1. orthorhombic NiBiO₃, +3% biaxial strain in the (001) plane, other dimensions held: LDA ⟨dNN⟩ 2.040 Å, shortest center-to-vertex distance in the Bi coordination polyhedron 2.325 Å, largest Bi–ligand distance in the first coordination shell 2.601 Å